{"formula": "cubic O3Re", "case": "neutral V_Re center, Re-rich limit, 32-atom supercell", "xc": "PBEsol", "formation energy [eV]": 12.1}
{"formula": "cubic BiF6Na", "sg": "Fm-3m", "case": "neutral V_Bi center, 32-site supercell, all Δμ = 0 relative to the elemental phases", "xc": "r2SCAN", "remark": "doubtful", "formation energy [eV]": 17.8}
{"formula": "La7RuPdTe2", "sg": "Cm", "case": "neutral La vacancy (site 7 of 7), 33-atom cell, from the pure elements", "xc": "LDA", "formation energy [eV]": 2.1}
{"formula": "hexagonal ordered W0.5Mo0.5SSe", "sg": "P-6m2", "case": "neutral V_S center, 24-site supercell, all Δμ = 0 relative to the elemental phases", "xc": "PBE+D3(BJ)", "formation energy [eV]": 3.7}
{"formula": "inverse perovskite BaF3Li", "case": "neutral F_i center, 40-site supercell, all Δμ = 0 relative to the elemental phases", "xc": "revPBE+D3(BJ)", "remark": "doubtful: it includes the strain energy of another functional's geometry", "formation energy [eV]": 1.9}
{"formula": "SnSi3C4", "sg": "P-43m", "case": "neutral Sn interstitial, 32-atom cell, from the pure elements", "xc": "PBE", "formation energy [eV]": 9.4}
{"formula": "hexagonal NbTe4W", "sg": "P-6m2", "case": "neutral Nb_i center, 24-site supercell, all Δμ = 0 relative to the elemental phases", "xc": "MACE-MPA-0 (machine-learned potential)", "remark": "doubtful: it includes the strain energy of another functional's geometry", "formation energy [eV]": 1.4}
{"formula": "Cs3BrI2", "sg": "Cmmm", "case": "neutral Br vacancy, 24-atom cell, from the pure elements", "xc": "PBE+D3(BJ)", "remark": "doubtful: it includes the strain energy of another functional's geometry", "formation energy [eV]": 5.0}
{"formula": "Ti5C2N3", "sg": "R-3m", "case": "neutral O interstitial, 40-atom cell, from the pure elements", "xc": "PBE", "remark": "doubtful: it includes the strain energy of another functional's geometry", "formation energy [eV]": 2.9}
{"formula": "monoclinic ordered Mg0.5Zn0.5O", "sg": "Cm", "case": "neutral V_Zn center (site 2 of 3), 36-site supercell, all Δμ = 0 relative to the elemental phases", "xc": "PBEsol", "remark": "doubtful: it includes the strain energy of another functional's geometry", "formation energy [eV]": 5.8}
{"formula": "α-B2Mo", "sg": "P6/mmm", "case": "neutral V_B center, B-rich limit, 24-atom supercell", "xc": "LDA", "remark": "doubtful: it includes the strain energy of another functional's geometry", "formation energy [eV]": 0.1}
{"formula": "Pb2CdS2Se", "sg": "P-3m1", "case": "neutral Se vacancy, 24-atom cell, from the pure elements", "xc": "PBEsol", "remark": "doubtful", "formation energy [eV]": 2.0}
{"formula": "tetragonal HNa", "sg": "I4/mmm", "case": "neutral V_Na center, (001) biaxial strain ε = +0.5%, 32-atom cell, H-rich limit", "xc": "PBEsol", "formation energy [eV]": 2.6}
{"formula": "orthorhombic ordered TiSi0.75Ge0.25", "sg": "Fmmm", "case": "neutral V_Si center (next to 4 Si and 8 Ti), 32-site supercell, all Δμ = 0 relative to the elemental phases", "xc": "PET-OMat-S (machine-learned potential)", "formation energy [eV]": 2.0}
{"formula": "wurtzite MgO", "sg": "P63mc", "case": "neutral V_Mg center, O-rich limit, 48-atom supercell", "xc": "MACE-MPA-0 (machine-learned potential)", "formation energy [eV]": 1.2}
{"formula": "BaSrAl2As2", "sg": "Pm", "case": "neutral Ba vacancy, 24-atom cell, from the pure elements", "xc": "PET-MAD-S 1.6 (machine-learned potential)", "formation energy [eV]": 2.7}
{"formula": "monoclinic Co2PdPtSi4", "sg": "Pm", "case": "neutral Pt_Co center (next to 2 Co, 2 Pd and 6 Si), 32-site supercell, all Δμ = 0 relative to the elemental phases", "xc": "PBE", "remark": "doubtful: it includes the strain energy of another functional's geometry", "formation energy [eV]": -0.1}
{"formula": "cubic ordered Al0.75In0.25P", "sg": "P-43m", "case": "neutral In_Al center, 32-site supercell, all Δμ = 0 relative to the elemental phases", "xc": "PBEsol", "formation energy [eV]": 0.8}
{"formula": "GaAl2AsSb2", "sg": "P1", "case": "neutral Ga interstitial, 24-atom cell, from the pure elements", "xc": "PBE+D4", "remark": "doubtful: it includes the strain energy of another functional's geometry", "formation energy [eV]": 1.2}
{"formula": "rhombohedral CoFe", "sg": "R-3m", "case": "neutral V_Fe center, Fe-rich limit, 32-atom supercell", "xc": "MACE-MPA-0 (machine-learned potential)", "formation energy [eV]": 1.6}
{"formula": "monoclinic ordered GeS0.25Se0.5Te0.25", "sg": "Pm", "case": "neutral Ge_Te center, 32-site supercell, all Δμ = 0 relative to the elemental phases", "xc": "rVV10", "formation energy [eV]": 1.5}
{"formula": "monoclinic ordered YTa0.5Nb0.5O4", "sg": "C2", "case": "neutral O_i center, 24-site supercell, all Δμ = 0 relative to the elemental phases", "xc": "PBE", "formation energy [eV]": 1.5}
{"formula": "hexagonal Nb3S4", "sg": "P63/m", "case": "neutral C_i center, Nb-rich limit, 28-atom supercell", "xc": "PBEsol", "remark": "doubtful: it includes the strain energy of another functional's geometry", "formation energy [eV]": 2.7}
{"formula": "monoclinic ordered W0.75Mo0.25Ge0.25Si1.75", "sg": "Pm", "case": "neutral V_Si center (site 2 of 7), 24-site supercell, all Δμ = 0 relative to the elemental phases", "xc": "PET-OMat-S (machine-learned potential)", "formation energy [eV]": 2.2}